DFT results

r2SCAN+rVV10 gives ScCl (scandium monochloride) (R$\bar{3}$m) (remark: the magnetic order is undecided) a net magnetization of 0.42 μ_B/atom. r2SCAN meta-GGA predicts that Zr2CdN (P63/mmc) has a net magnetization of 0.00 μ_B/atom. r2SCAN meta-GGA predicts that Sc2TcOs (Fm-3m) has a net magnetization of 0.00 μ_B/atom. GGA-PBEsol gives Au$_2$GaAl$_3$ (P$\bar{4}$m2) a net magnetization of 0.00 μ_B/atom. r2SCAN+rVV10 gives Zn$_2$Sn$_4$As$_5$ (P$\bar{3}$m1) a net magnetization of 0.00 μ_B/atom. GGA-PBE predicts that RbCu$_2$Si (P$\bar{6}$m2) has a net magnetization of 0.00 μ_B/atom. r2SCAN+rVV10 gives Th2ZrN3Br3 (Pmmn) a net magnetization of 0.00 μ_B/atom. r2SCAN meta-GGA gives NiRuIr (Imm2) a net magnetization of 0.00 μ_B/atom. r2SCAN meta-GGA predicts that TaH (tantalum monohydride) (P6$_3$mc) has a net magnetization of 0.00 μ_B/atom. optB86b-vdW predicts that CaGaN (P4/nmm) has a net magnetization of 0.00 μ_B/atom. r2SCAN+rVV10 gives Sr$_4$N$_2$Te (P2/m) a net magnetization of 0.00 μ_B/atom. r2SCAN+rVV10 predicts that YBiNb2O8 (C2) has a net magnetization of 0.00 μ_B/atom. HSE06+D3 predicts that Sr2NI (R-3m) has a net magnetization of 0.00 μ_B/atom. r2SCAN+rVV10 predicts that Ac3SnC (Pm-3m) has a net magnetization of 0.00 μ_B/atom. HSE06 hybrid DFT gives Cs$_2$TlAlH$_6$ (Fm$\bar{3}$m) a net magnetization of 0.00 μ_B/atom. r2SCAN meta-GGA gives NaLa$_3$Zn$_4$I$_2$ (R$\bar{3}$m) a net magnetization of 0.00 μ_B/atom. rev-vdW-DF2 predicts that 2H-WSe2 (P63/mmc) has a net magnetization of 0.00 μ_B/atom. DFT-LDA gives CaMg (Pm-3m) a net magnetization of 0.00 μ_B/atom. r2SCAN+rVV10 gives Rb$_4$Au$_3$Se$_3$Br (P$\bar{6}$m2) a net magnetization of 0.00 μ_B/atom. GGA-PBEsol gives Zr2Ag (I4/mmm) a net magnetization of 0.00 μ_B/atom. r2SCAN+rVV10 gives Rb$_2$Ga$_2$As$_2$O$_7$ (P$\bar{3}$m1) a net magnetization of 0.00 μ_B/atom. r2SCAN meta-GGA gives Li$_2$BeH$_4$ (lithium tetrahydroberyllate) (Pc) a net magnetization of 0.00 μ_B/atom. r2SCAN meta-GGA predicts that Th$_2$AsS (P4/mmm) has a net magnetization of 0.00 μ_B/atom. r2SCAN meta-GGA predicts that Ti$_2$PH$_2$ (P$\bar{3}$m1) has a net magnetization of 0.00 μ_B/atom. r2SCAN meta-GGA gives Li$_2$SrHfF$_8$ (I$\bar{4}$) a net magnetization of 0.00 μ_B/atom. r2SCAN meta-GGA gives AcTiSi$_3$ (P6$_3$/mmc) a net magnetization of 0.00 μ_B/atom. r2SCAN+rVV10 predicts that Tl$_2$In$_2$SeS$_3$ (P$\bar{3}$m1) has a net magnetization of 0.00 μ_B/atom. GGA-PBEsol gives KNb3O7 (Pmmm) a net magnetization of 0.00 μ_B/atom. r2SCAN+rVV10 predicts that Dy$_2$MgO$_2$Cl$_4$ (R$\bar{3}$m) (remark: 4f moments left out) has a net magnetization of 0.00 μ_B/atom. r2SCAN meta-GGA predicts that PaRe$_2$ (I4$_1$/amd) has a net magnetization of 0.00 μ_B/atom. vdW-DF-cx predicts that Ag$_2$BrCl (R$\bar{3}$m) has a net magnetization of 0.00 μ_B/atom. r2SCAN meta-GGA gives TaFe$_2$ (I4/mmm) a net magnetization of 1.22 μ_B/atom.